Computed values

Within HSE06, the (110) face of cubic CaSrSi (F4̄3m, #216) (10.4 Å film) is found to have an electron affinity of 2.5 eV.